Calculated properties

compound & case & method & remark & result \\
\hline
AlN(0001) with three OH and one H$_2$O per four outermost Al atoms, one on each & surface O atom (bonded to 2 H and Al; donating an H bond to Cl, donating an H bond to O; level with the adsorbate-free surface's top heavy atom) beside reacted HCl (split into Cl (with no bond to the surface) and H (on O)), 1.00 nm⁻² coverage & r2SCAN+rVV10 & the slab has an unscreened polarization field; the surface is metastable, as it has a lower form; other products may be lower & min. O-H bond distance 1.02 Å; longest O–H bond 1.03 Å; d(O–Al) 1.82 Å; H-bond distance between its own H and the accepting O atom 1.55 Å; H-bond distance between its own H and the accepting Cl atom 1.90 Å \\
a-HfO$_2$ (6.7 OH/nm²) & surface O atom (bonded to 2 H and Hf; donating an H bond to O; 3.0 Å below the adsorbate-free surface's top heavy atom) beside reacted SiBr4 (split into Br3Si (on O) and Br (on Hf)), 0.84 nm⁻² coverage & r2SCAN+rVV10 & one small patch, and a learned potential made the glass; other products may be lower & min. O-H bond distance 0.97 Å; longest O–H bond 0.99 Å; d(O–Hf) 2.33 Å; H-bond distance between its own H and the accepting O atom 1.74 Å \\